{"compound": "CaCdNH", "space_group": "P63mc", "method": "HSE06 hybrid DFT", "computed band-gap energy [eV]": 2.1}
{"compound": "Ta2Ti2GeSi", "space_group": "P4mm", "method": "r²SCAN+SOC", "D(E) averaged from about 0.2 eV below to about 0.2 eV above EF [states/eV per atom]": 0.511}
{"compound": "RbKCd2P2", "space_group": "P-3m1", "method": "DFT (PBEsol)", "electron band mass [m_e]": 0.04}
{"compound": "ZrTiVN3", "space_group": "Imm2", "method": "HSE06 hybrid DFT", "volume per atom [A^3/atom]": 10}
{"compound": "ThCdNAs", "space_group": "R-3m", "system": "-1.5% uniaxial strain along [11-20]", "method": "SevenNet-0+D3(BJ) (machine-learned potential)", "E_strained − E_unstrained [meV per atom]": 1.156, "uniaxial stress (tension positive) [GPa]": -1.216}
{"compound": "Ir3Pb2Al", "space_group": "P4/mmm", "method": "HSE06 hybrid DFT", "volume per atom [A^3/atom]": 17}
{"compound": "MgCd3S4", "space_group": "R3m", "system": "-4.5% biaxial strain in the (10-10) plane", "method": "r2SCAN meta-GGA", "computed band-gap energy [eV]": 1.8}
{"compound": "Al5B2P2N5", "space_group": "R3m", "method": "DFT (PBEsol)", "D(E) averaged from about 0.4 eV below to about 0.4 eV above EF [states/eV per atom]": 0.116}